Simulation summary

With rVV10, we obtain for a freestanding sheet of monoclinic Sn2InSbTe5 [P21, monoclinic] (2 ML) (remark: doubtful: differences from other cells or methods may come from unequal k-meshes, smearings or other settings) a mean electron effective mass of 0.21 electron masses.
With LDA, we obtain for monoclinic Bi4Se3S5 [Cm, monoclinic] (remark: doubtful) a mean electron effective mass of 0.38 electron masses.
Calculations on rhombohedral RbLi2SbBr6 [R-3, rhombohedral] with LDA yield a mean electron effective mass of 0.68 electron masses.
With r²SCAN+rVV10, we obtain for Rb2PdH4 [I4/mmm] a mean electron effective mass of 0.71 electron masses.
With r²SCAN+rVV10, we obtain for trigonal SrMnTeO6 [P312, trigonal] a mean electron effective mass of 1.07 electron masses.
Calculations on tetragonal BeZnSnGeP4 [I-4, tetragonal] with HSE06 (remark: doubtful) yield a mean electron effective mass of 0.26 electron masses.
Calculations on tetragonal MgAg2GeO4 [I-4, tetragonal] with r²SCAN yield a mean electron effective mass of 0.30 electron masses.
Calculations on a freestanding sheet of trigonal SbTeBr [P3m1, trigonal] (1 ML) with HSE12 yield a mean electron effective mass of 0.16 electron masses.
Calculations on a freestanding sheet of orthorhombic Hf2SSe3 [Pmn21, orthorhombic] (3 ML) with LDA yield a mean electron effective mass of 0.33 electron masses.
Calculations on monoclinic CsRbNa2Cd2O4 [C2, monoclinic] with r²SCAN yield a mean electron effective mass of 0.34 electron masses.
With r²SCAN, we obtain for Ga5P4As [I-4m2] (remark: doubtful) a mean electron effective mass of 0.30 electron masses.
Calculations on Ba2CdP2 [Ibam] with r²SCAN yield a mean electron effective mass of 0.49 electron masses.
With HISS, we obtain for rhombohedral Cd4HgSTe4 [R3m, rhombohedral] a mean electron effective mass of 0.10 electron masses.
With r²SCAN, we obtain for In4AlP5 [I-4m2] a mean electron effective mass of 0.12 electron masses.
With PBEsol, we obtain for triclinic SrSbVO5 [P-1, triclinic] a mean electron effective mass of 2.29 electron masses.
Calculations on monoclinic Cu2HfSe2S [P21/m, monoclinic] with MS2 yield a mean electron effective mass of 0.52 electron masses.
With r²SCAN, we obtain for In2Al8N8SbAs [P-4] a mean electron effective mass of 0.22 electron masses.
With r²SCAN, we obtain for tetragonal BaHAt [P4/nmm, tetragonal] a mean electron effective mass of 0.50 electron masses.
With rVV10, we obtain for a freestanding sheet of triclinic H3CdSI3 [P1, triclinic] (2 ML) a mean electron effective mass of 0.39 electron masses.
Calculations on monoclinic HgMg2S2Se [Cm, monoclinic] with AK13 yield a mean electron effective mass of 0.33 electron masses.
With r²SCAN, we obtain for Rb2Bi2O5 [P1] (remark: doubtful: the cells may differ in a second way, such as a distortion that only some of them made, so their differences needn't come from the stated change) a mean electron effective mass of 1.63 electron masses.
Calculations on trigonal Ba2Sr2Zn3F14 [P3, trigonal] with PBEsol yield a mean electron effective mass of 0.56 electron masses.
Calculations on trigonal MgCd2HgTe4 [P3m1, trigonal] with r²SCAN yield a mean electron effective mass of 0.08 electron masses.
With r²SCAN, we obtain for rhombohedral ZnIn4P4S [R3m, rhombohedral] a mean electron effective mass of 0.10 electron masses.